First-principles data

Cl-terminated Si<sub>0.5</sub>Ge<sub>0.5</sub>(100)-(2×1) (one Cl per dimer atom), surface Si atom (bonded to Cl and Ge, and to F and Cl of the adsorbate; 0.1 Å above the adsorbate-free surface's top heavy atom) beside reacted ClF3 (split into Cl (on Si) and 3 × F (on Si)), adsorbate coverage of 0.82 per nm² by r²SCAN+rVV10 (remark: one random arrangement of the alloy; other products may be lower) => interatomic distance between bonded Si and Cl atoms 2.02 Å, interatomic distance between bonded Si and Ge atoms 2.40 Å, Si(surface)-F(adsorbate) bond distance 1.59 Å, Si(surface)-Cl(adsorbate) bond distance 2.02 Å
dimerized Si(100) (2×1) with a monolayer of Cl, one on each dimer atom, surface Si atom (bonded to Cl and 3 Si, and to C of the adsorbate; 1.8 Å below the adsorbate-free surface's top heavy atom) beside intact adsorbed CH2, adsorbate coverage of 0.85 per nm² by r²SCAN+rVV10 (remark: at best metastable, as a reacted form is lower) => interatomic distance between bonded Si and Cl atoms 2.23 Å, smallest bonded Si–Si distance 2.35 Å, max. Si-Si bond distance 2.50 Å, Si(surface)-C(adsorbate) bond distance 1.94 Å